1. bare Ru(0001), C atom (bonded to H and 2 C, and to Ru of the surface; C-C 1.43 to 1.46 Å, C-surface Ru 2.22 Å) of intact adsorbed Ru(acac)3, coverage 0.63 per nm²: r²SCAN ΔSCF on r²SCAN+rVV10 geometries (remark: its lab check passed, but had no case like this; partly dissociated, with a bond stretched by over 18%) C 1s binding energy (referenced to the Fermi level, calibrated to one measured line) 284.01 eV